Computed values

formula, case, method, remark, quadrupole coupling C_Q of ⁷¹Ga [MHz]
amorphous InGaZnO4, "Ga atom (bonded to 4 O; to 5 O without the defect; 2.86 Å from the defect) at an O vacancy holding two H (charge 0; as two H on metals; the missing O was bonded to 1 Ga and 3 Zn; nearest metals Zn at 1.7 Å, Zn at 1.9 Å, Zn at 2.5 Å, Ga at 3.1 Å and In at 3.4 Å)", LAK on r2SCAN geometries, such values missed their lab check; a learned potential made the glass, -24.3